First-principles data

When hafnium-doped wurtzite Zn₀.₆₇Mg₀.₃₃O (2.08% of the cation sites) with 2.08% compensating cation vacancies (stress-free, one quasi-random Zn30Mg16HfO48 cell) is calculated with DFT (LDA) (remark: not checked against measurements), the a lattice parameter is 3.231 Å and the c lattice parameter is 5.042 Å.
When the reaction IrCp(CO)2* → IrCp(CO)* + CO* on Ir(211) is calculated with harmonic transition-state theory on RPBE//rev-vdW-DF2 (remark: a pose with a barely broken bond is lower; it probably has a faster way to split), the log10(k1/s⁻¹), forward step, T = 200 °C is 12.9, the log10(k1/s⁻¹), forward step, T = 300 °C is 13.0 and the log10(k1/s⁻¹), forward step, T = 400 °C is 13.0.
When the gas-phase insertion SiH(CH3)3 + SiH2 → CH3Si(CH3)2SiH3 is calculated with ωB97M-V//ωB97X-D3(BJ), the Eckart tunneling coefficient of the highest-lying transition state at 100 °C is 1, the Eckart tunneling coefficient of the highest-lying transition state at 200 °C is 1, the Eckart tunneling coefficient of the highest-lying transition state at 300 °C is 1 and the Eckart tunneling coefficient of the highest-lying transition state at 400 °C is 1.
When the gas-phase reaction ZrBr4 + H2O → ZrBr3(OH) + HBr is calculated with r2SCAN-D4//PBE0-D3(BJ) (remark: not checked against measurements; the saddle lies below the separated products; the barrier from the reactants' complex may be much higher), the single-step enthalpy of the transition state relative to separated reactants at 298 K is 13.6 kJ mol⁻¹.
When GaN (P63mc) (wurtzite structure, in biaxial tension in (0001), equal strains in the plane, free along its normal) is calculated with DFT-PBEsol (remark: not checked against measurements), the ideal biaxial strength (first maximum of the true stress) is 30.9 GPa and the biaxial ε_eng at σ_peak is 14 %.
We ran ωB97X-D3(BJ) on gaseous CH2FCF3⁺ (doublet, cation of: 1,1,1,2-tetrafluoroethane) and found that its minimum C-F bond length is 1.279 Å, its maximum C–F bond length is 1.286 Å, its C-H bond distance is 1.093 Å and its R_C–C is 2.024 Å.
We ran r2SCAN+rVV10 on the band of the bend of CH bonded to two C and Hf (mixed with the C-C stretch of CH bonded to two C and Hf; the highest in wavenumber of 6 such; 2 modes per cell) at the reacting site after the step Si-H* + HfCp(NMe2)3 → Si-Hf(C5H5)(NMe2)2* + HNMe2 on Si(100)-(2×1):H with one H bonded to each Si of every dimer (1.2 nm² cell) (remark: the product may have lower forms) and found that its mean harmonic wavenumber weighted by IR intensity is 1463 cm-1 and its ω_harm (D in place of H) is 1350 cm-1.
When wurtzite GaN containing 16.7 at.% boron relative to total cations ((0001) film at +3% biaxial strain, one quasi-random Ga40B8N48 cell, single domain) is calculated with r2SCAN+rVV10 (remark: not checked against measurements), the piezoelectric stress coefficient e33 is 1.10 C/m2, the piezoelectric stress coefficient e31 is -0.04 C/m2, the piezoelectric stress coefficient e15 is -0.02 C/m2 and the substrate-clamped piezoelectric coefficient (e31,f) is -0.31 C/m2.
We ran r2SCAN+rVV10 on the reaction Si2H6(g) → Si2H5* + H* (dissociative adsorption; Si2H5 goes to the Ga atom and H to the Si atom) at the two atoms of one dimer (bare Si and bare Ga) on adsorbate-free Si(001)-(2×1) (2.36 nm² cell) (remark: this method missed its lab check on barriers; one fragment hasn't reached its own site; other bonds change too) and found that its reverse reaction barrier is 0.61 eV.
We ran transition-state theory on r2SCAN+rVV10 on the reaction SiMe3(NMe2) → C5H14NSi* + H* (by C-H scission; SiMe3(NMe2) = (dimethylamino)trimethylsilane) on CoSi₂(111) terminating in a Si-Co-Si sandwich layer, without adsorbates (1.10 nm² cell, gas at 10 Pa) (remark: this method missed its lab check on sticking probabilities) and found that its Arrhenius activation energy at 250 °C, relative to the adsorbed state is 0.57 eV, its log10(A / s⁻¹) for the reaction from the adsorbed state at 250 °C is 14.9, its common logarithm of the forward reaction rate coefficient (per second, from the adsorbed state) at 250 °C is 9.4, its log10(k_−1/s⁻¹) for the reverse step at 250 °C is 7.8 and its log10 of the reactive sticking coefficient at 250 °C is -0.4.
When an isolated Ar⁰–Cd⁰ atom pair (lowest electronic state found, head-on collision, by centre-of-mass energy) is calculated with scalar-relativistic MP2 (remark: not checked against measurements), the minimum internuclear distance at a collision energy of 1 eV is 2.434 Å, the minimum internuclear distance at a collision energy of 3 eV is 2.070 Å, the minimum internuclear distance at a collision energy of 10 eV is 1.700 Å, the minimum internuclear distance at a collision energy of 30 eV is 1.392 Å, the minimum internuclear distance at a collision energy of 100 eV is 1.069 Å and the minimum internuclear distance at a collision energy of 300 eV is 0.817 Å.
We ran r2SCAN + T-matrix and Boltzmann transport on vanadium on a lattice site in cubic diamond (C) (charge -1, 2 unpaired electrons, no free-carrier scattering, 1e20 defects/cm³) (remark: this method missed its lab check on dopants that give free carriers; leaves out scattering by the defect's spin or reorientation) and found that its average phonon-defect scattering rate at 4 THz due to force-constant changes only is 0.58 ns⁻¹, its average phonon-defect scattering rate at 6 THz due to force-constant changes only is 3.4 ns⁻¹, its average phonon-defect scattering rate at 8 THz due to force-constant changes only is 15 ns⁻¹, its average phonon-defect scattering rate at 12 THz due to force-constant changes only is 350 ns⁻¹, its average phonon-defect scattering rate at 16 THz due to force-constant changes only is 180 ns⁻¹ and its average phonon-defect scattering rate at 24 THz due to force-constant changes only is 110 ns⁻¹.